Calculated properties

binary-encounter-Bethe (BEB) theory on G0W0 levels//ωB97X-D3(BJ) run on gaseous HfCp(OH), name: (cyclopentadienyl)(hydroxo)hafnium (remark: not checked against measurements; spin-contaminated) finished: total ionization cross section at an incident electron energy of 8 eV = 1.12 Å², total ionization cross section at an incident electron energy of 10 eV = 2.38 Å², total ionization cross section at an incident electron energy of 12 eV = 3.84 Å², total ionization cross section at an incident electron energy of 15 eV = 6.33 Å², total ionization cross section at an incident electron energy of 20 eV = 10.4 Å², total ionization cross section at an incident electron energy of 30 eV = 15.8 Å²
binary-encounter-Bethe (BEB) theory on G0W0 levels//ωB97X-D3(BJ) run on gaseous Al(acac)2, name: bis(acetylacetonato)aluminium (remark: not checked against measurements) finished: total ionization cross section at an incident electron energy of 8 eV = 0.728 Å², total ionization cross section at an incident electron energy of 10 eV = 1.39 Å², total ionization cross section at an incident electron energy of 12 eV = 2.54 Å², total ionization cross section at an incident electron energy of 15 eV = 5.54 Å², total ionization cross section at an incident electron energy of 20 eV = 12.6 Å², total ionization cross section at an incident electron energy of 30 eV = 23.4 Å²
binary-encounter-Bethe (BEB) theory on G0W0 levels//ωB97X-D3(BJ) run on gaseous Mo(PhEt)2, name: bis(ethylbenzene)molybdenum (remark: not checked against measurements) finished: total ionization cross section at an incident electron energy of 8 eV = 2.77 Å², total ionization cross section at an incident electron energy of 10 eV = 5.08 Å², total ionization cross section at an incident electron energy of 12 eV = 8.03 Å², total ionization cross section at an incident electron energy of 15 eV = 14.0 Å², total ionization cross section at an incident electron energy of 20 eV = 24.7 Å², total ionization cross section at an incident electron energy of 30 eV = 39.4 Å²
binary-encounter-Bethe (BEB) theory on G0W0 levels//ωB97X-D3(BJ) run on gaseous TaHCl, name: chlorohydridotantalum (remark: not checked against measurements; a ground state's spin is unsure) finished: total ionization cross section at an incident electron energy of 8 eV = 0.0630 Å², total ionization cross section at an incident electron energy of 10 eV = 0.681 Å², total ionization cross section at an incident electron energy of 12 eV = 1.45 Å², total ionization cross section at an incident electron energy of 15 eV = 3.24 Å², total ionization cross section at an incident electron energy of 20 eV = 5.76 Å², total ionization cross section at an incident electron energy of 30 eV = 8.51 Å²
binary-encounter-Bethe (BEB) theory on G0W0 levels//ωB97X-D3(BJ) run on gaseous Mo(EtCp)(CO)2, name: dicarbonyl(ethylcyclopentadienyl)molybdenum (remark: not checked against measurements) finished: total ionization cross section at an incident electron energy of 8 eV = 0.412 Å², total ionization cross section at an incident electron energy of 10 eV = 1.66 Å², total ionization cross section at an incident electron energy of 12 eV = 3.21 Å², total ionization cross section at an incident electron energy of 15 eV = 6.15 Å², total ionization cross section at an incident electron energy of 20 eV = 12.5 Å², total ionization cross section at an incident electron energy of 30 eV = 21.6 Å²
binary-encounter-Bethe (BEB) theory on Hartree-Fock orbitals with an ωB97M-V threshold run on gaseous CoCp(CO)(NH3), name: ammine(carbonyl)(cyclopentadienyl)cobalt (remark: not checked against measurements; a ground state's spin is unsure) finished: total ionization cross section at an incident electron energy of 8 eV = 0.516 Å², total ionization cross section at an incident electron energy of 10 eV = 1.46 Å², total ionization cross section at an incident electron energy of 12 eV = 2.46 Å², total ionization cross section at an incident electron energy of 15 eV = 3.96 Å²
binary-encounter-Bethe (BEB) theory on G0W0 levels//ωB97X-D3(BJ) run on gaseous SnH2(iPr), name: dihydrido(isopropyl)tin (remark: not checked against measurements) finished: total ionization cross section at an incident electron energy of 8 eV = 0.0171 Å², total ionization cross section at an incident electron energy of 10 eV = 0.414 Å², total ionization cross section at an incident electron energy of 12 eV = 1.17 Å², total ionization cross section at an incident electron energy of 15 eV = 2.99 Å², total ionization cross section at an incident electron energy of 20 eV = 6.51 Å², total ionization cross section at an incident electron energy of 30 eV = 11.1 Å²
binary-encounter-Bethe (BEB) theory on G0W0 levels//ωB97X-D3(BJ) run on gaseous Si(OSiH3), name: (siloxo)silicon (remark: not checked against measurements) finished: total ionization cross section at an incident electron energy of 8 eV = 0.271 Å², total ionization cross section at an incident electron energy of 10 eV = 0.730 Å², total ionization cross section at an incident electron energy of 12 eV = 1.15 Å², total ionization cross section at an incident electron energy of 15 eV = 2.38 Å², total ionization cross section at an incident electron energy of 20 eV = 4.60 Å², total ionization cross section at an incident electron energy of 30 eV = 7.47 Å²
binary-encounter-Bethe (BEB) theory on G0W0 levels//ωB97X-D3(BJ) run on gaseous HfEtCl, name: chloro(ethyl)hafnium (remark: not checked against measurements; the spin-orbit correction may lower a closed shell slightly too much) finished: total ionization cross section at an incident electron energy of 8 eV = 0.424 Å², total ionization cross section at an incident electron energy of 10 eV = 1.30 Å², total ionization cross section at an incident electron energy of 12 eV = 2.29 Å², total ionization cross section at an incident electron energy of 15 eV = 4.48 Å², total ionization cross section at an incident electron energy of 20 eV = 8.07 Å², total ionization cross section at an incident electron energy of 30 eV = 12.4 Å²